At the DFT (PBE) level, PtNi3GeSi3 in Pm shows an electronic density of states near the Fermi level (within about 0.2 eV) of 0.295 states/eV per atom.

According to DFT (PBE), NbSi3C2Ge2 in P3m1 has an electronic density of states near the Fermi level (within about 0.2 eV) of 0.373 states/eV per atom.

According to DFT (PBEsol), PdNbGe in P4/nmm has an electronic density of states near the Fermi level (within about 0.2 eV) of 0.668 states/eV per atom.

At the r2SCAN meta-GGA level, CoPtFe in P3m1 shows an electronic density of states near the Fermi level (within about 0.2 eV) of 0.828 states/eV per atom, an average v_F of 3.549 10⁵ m/s, a spin polarization near the Fermi level of -59.60 % and a highest spin magnetic moment among all atomic sites of 3.096 Bohr magnetons.

According to r2SCAN meta-GGA, Zr2Mo3N5 in R-3m (at the lattice parameters of Ti3Zr2N5) has an electronic density of states near the Fermi level (within about 0.2 eV) of 0.438 states/eV per atom.

At the DFT (PBEsol) level, PbCdO3 in R32 (remark: doubtful) shows an electronic density of states near the Fermi level (within about 0.2 eV) of 0.065 states/eV per atom.

According to DFT (PBEsol), WTi4C5 in R-3m has an electronic density of states near the Fermi level (within about 0.2 eV) of 0.246 states/eV per atom.

At the PBEsol+D3 level, InTe-II (at 1 gigapascals) shows an electronic density of states near the Fermi level (within about 0.2 eV) of 0.420 states/eV per atom.

According to BLYP, RuPd5Ge3 in Amm2 has an electronic density of states near the Fermi level (within about 0.2 eV) of 0.516 states/eV per atom.

At the optB86b-vdW level, FeOsLi2N6 in R-3 shows an electronic density of states near the Fermi level (within about 0.2 eV) of 0.620 states/eV per atom and a highest spin magnetic moment among all atomic sites of 1.072 Bohr magnetons.

According to DFT (PBE), MnCrTe2 in R3m has an electronic density of states near the Fermi level (within about 0.2 eV) of 0.510 states/eV per atom, an average v_F of 3.430 10⁵ m/s and a highest spin magnetic moment among all atomic sites of 4.283 Bohr magnetons.

At the DFT (PBE) level, Ga3Nb in I4/mmm shows an electronic density of states near the Fermi level (within about 0.2 eV) of 0.165 states/eV per atom, an average v_F of 3.345 10⁵ m/s, an isotropically averaged Drude plasma energy of 2.147 eV, an in-plane Drude plasma frequency of 2.041 eV, a ħω_p,c of 2.345 eV and a ρ_0λ averaged over transport directions of 47.98 10⁻¹⁶ Ω m².

At the SCAN level, D022 HfAl3 in I4/mmm shows an electronic density of states near the Fermi level (within about 0.2 eV) of 0.310 states/eV per atom and an average v_F of 6.861 10⁵ m/s.

According to DFT (PBE), AlZrHf in Ima2 has an electronic density of states near the Fermi level (within about 0.2 eV) of 1.030 states/eV per atom.

According to PW91, OsHf in Pm-3m (under biaxial strain of +2% in the (111) plane) has an electronic density of states near the Fermi level (within about 0.2 eV) of 0.143 states/eV per atom, a strain energy of 16.17 meV atom⁻¹ and a mean biaxial stress (tension positive) of 7.408 GPa.

At the SCAN level, CrTaN2 in Imm2 shows an electronic density of states near the Fermi level (within about 0.2 eV) of 0.519 states/eV per atom and an average v_F of 2.739 10⁵ m/s.

According to DFT (PBEsol), VGe2 in P6422 (on the lattice of VSi2) has an electronic density of states near the Fermi level (within about 0.2 eV) of 0.585 states/eV per atom.

At the DFT (PBEsol) level, Th3Ge2 in P4/mbm shows an electronic density of states near the Fermi level (within about 0.2 eV) of 0.835 states/eV per atom.

At the DFT (PBE) level, VCaSrO4 in I4mm shows an electronic density of states near the Fermi level (within about 0.2 eV) of 0.302 states/eV per atom, a spin polarization near the Fermi level of 81.93 % and a highest spin magnetic moment among all atomic sites of 0.731 Bohr magnetons.

According to DFT-LDA, ordered Sn0.4Ge0.2Si0.4 in R3m (under biaxial strain of +1% in the (0001) plane) has an electronic density of states near the Fermi level (within about 0.2 eV) of 0.024 states/eV per atom, a strain energy of 2.365 meV atom⁻¹ and a mean biaxial stress (tension positive) of 1.485 GPa.

According to DFT-LDA, MoCo in P4/mmm has an electronic density of states near the Fermi level (within about 0.2 eV) of 0.983 states/eV per atom, a spin polarization near the Fermi level of -36.33 % and a highest spin magnetic moment among all atomic sites of 1.731 Bohr magnetons.

At the DFT-LDA level, a 2D form of SnAs2Se2Te2 (at the lattice parameters of SnSb2Se2Te2) (remark: doubtful) shows an electronic density of states near the Fermi level (within about 0.2 eV) of 0.112 states/eV per atom.

According to DFT (PBEsol), ordered Sn0.7Si0.3 in Imm2 (under biaxial strain of +1% in the (001) plane) has an electronic density of states near the Fermi level (within about 0.2 eV) of 0.508 states/eV per atom, a strain energy of 0.827 meV atom⁻¹ and a mean biaxial stress (tension positive) of 0.543 GPa.

According to r2SCAN meta-GGA, HgSnSeTe in Pmm2 (uniaxial strain ε = +1.5% along [010]) has an electronic density of states near the Fermi level (within about 0.2 eV) of 0.186 states/eV per atom, an average v_F of 7.066 10⁵ m/s, a strain energy of 1.565 meV atom⁻¹ and a stress along the uniaxial loading direction (positive for tension) of 1.223 GPa.

At the r2SCAN meta-GGA level, MnGa in P213 shows an electronic density of states near the Fermi level (within about 0.2 eV) of 0.513 states/eV per atom, a spin polarization near the Fermi level of -35.75 % and a highest spin magnetic moment among all atomic sites of 3.091 Bohr magnetons.

At the PBE+D3(BJ) level, HgCdSbF in P-6m2 shows an electronic density of states near the Fermi level (within about 0.2 eV) of 0.191 states/eV per atom and an average v_F of 6.014 10⁵ m/s.

At the SCAN level, WZrTe8 in P422 (under biaxial strain of +3.6% in the (001) plane) (remark: doubtful) shows an electronic density of states near the Fermi level (within about 0.2 eV) of 0.334 states/eV per atom.

According to AM05, CuZn4 in C2/m (+2% uniaxial strain along [100]) has an electronic density of states near the Fermi level (within about 0.2 eV) of 0.179 states/eV per atom.

According to DFT (PBEsol), NiPtCo in P3m1 has an electronic density of states near the Fermi level (within about 0.2 eV) of 1.174 states/eV per atom, an average v_F of 3.270 10⁵ m/s, a spin polarization near the Fermi level of -70.28 % and a highest spin magnetic moment among all atomic sites of 1.820 Bohr magnetons.

According to WC, Sn2Cu2AgPd3 in Pm (under biaxial strain of +1.6% in the (001) plane) has an electronic density of states near the Fermi level (within about 0.2 eV) of 0.401 states/eV per atom, a strain energy of 4.121 meV atom⁻¹ and a mean biaxial stress (tension positive) of 2.528 GPa.

According to PBE+D3(BJ), ReMoS4 in P-6m2 (at 0.5 gigapascals) has an electronic density of states near the Fermi level (within about 0.2 eV) of 0.547 states/eV per atom.

According to DFT (PBEsol), Ru2AsS in Pmm2 (at 5 gigapascals) has an electronic density of states near the Fermi level (within about 0.2 eV) of 0.550 states/eV per atom and an average v_F of 3.614 10⁵ m/s.